Task: estimate the PET-MAD-S 1.6 (machine-learned potential) result for Ca₄ZnIn (P4/mmm).
Answer: volume 32 Å³/atom

Task: estimate the r2SCAN+rVV10 result for CdCu₆Si (P-6m2).
Answer: density of states within about 0.2 eV of the Fermi level 0.298 states/eV per atom

Q: What does PET-MAD-S 1.6 (machine-learned potential) give for Ti₃Nb₃Al₂C₄ (P-3m1)?
A: The shear modulus (Hill average) is 123.9 GPa, the Young's modulus (Hill average) is 300.9 GPa, the elastic constant C11 is 336.8 GPa, the elastic constant C12 is 94.12 GPa, the elastic constant C13 is 105.4 GPa and the elastic constant C33 is 300.3 GPa.

Task: estimate the revTPSS result for HgSc₂Se₄ (P-42m).
Answer: electron effective mass 0.20 m_e

In the lab, CoTe2 (Pnnm) shows a formation enthalpy of -19.5 kcal/mol (measured at 603-723 K, corrected to 298 K with estimated heat capacity change, emf cell).
Q: What does r2SCAN give for CoTe2 (Pa-3)?
A: The formation energy is -0.1 eV/atom.

Task: estimate the PET-MAD-S 1.6 (machine-learned potential) result for Sc2Pd2HgAu (Amm2) (remark: without LO-TO splitting).
Answer: highest zone-center phonon 234 cm-1

Q: What does PBEsol give for HfZrSnC (P6₃mc)?
A: The elastic constant C33 is 261.5 GPa, the elastic constant C44 is 100.8 GPa, the Poisson's ratio (Hill average) is 0.234, the longitudinal speed of sound in a polycrystal is 5.284 km/s, the transverse speed of sound in a polycrystal is 3.115 km/s and the elastic Debye temperature is 397.5 K.

Q: What does r2SCAN+rVV10 give for MgPt₂Ni (Cmmm) (applied [010]–[100] shear of +4.5%)?
A: The magnetic moment is 0.3 μB/atom.